Calculated properties

- zeta-niobium pentoxide, non-spin-polarized: GGA-PBE density 5.06 g/cm³, cohesive energy 6.87 eV/atom; vs expt.: Nb2O5 (B, C2/c): density = 5.29 g/cm³ (X-ray); Nb2O5 (phase not stated): cohesive energy = 6.85 eV per atom (atomization enthalpy at 298 K, from measured heats, thermochemical cycle)
- Pb2OF2 in P42/mcm: HSE06 hybrid DFT magnetic moment 0.00 μB per atom
- KAuBi in P63/mmc: HSE06 hybrid DFT density 7.12 g/cm³, energy above competing phases 90 meV/atom
- Gd3Ga5O12 in Ia-3d: r2SCAN meta-GGA (remark: the magnetic order is undecided) magnetic moment 0.00 μB per atom